{"compound": "amorphous indium-gallium oxide (1:5 In:Ga)", "system": "Ga atom (bonded to 4 O at 1.81 to 1.92 Å), pristine, quenched model 3", "method": "r²SCAN with semicore states", "remark": "such values missed their lab check; a learned potential made the glass", "C_Q (e²qQ/h) of ⁷¹Ga [MHz]": -20.0}
{"compound": "amorphous indium-gallium oxide (1:2 In:Ga)", "system": "Ga atom (bonded to 5 O; 3.49 Å from the defect) at an O vacancy (charge +2; the missing O was bonded to 1 In and 2 Ga; nearest metals Ga at 2.1 Å, Ga at 2.4 Å, Ga at 2.8 Å, In at 3.2 Å and Ga at 3.4 Å)", "method": "LAK on r²SCAN geometries", "remark": "such values missed their lab check; a learned potential made the glass; includes a lasting rearrangement of the glass", "C_Q (e²qQ/h) of ⁷¹Ga [MHz]": 19.6}